Calculated properties

crystal; space group; theory; remark; result; experiment
CdCr₂Te₄; #227; PBEsol; -; "density of states within about 0.4 eV of the Fermi level 0.195 states/eV per atom; spin polarisation near the Fermi level 54.42 %; shear modulus (Hill average) 19.92 GPa; Young's modulus (Hill average) 53.55 GPa; elastic constant C11 77.58 GPa; elastic constant C12 47.18 GPa"; -
GeS₂; #137; optB86b-vdW; doubtful: it includes the strain energy of another functional's geometry; formation energy -0.43 eV/atom; GeS2 (phase not stated): formation enthalpy -125.4 kJ/mol (298 K)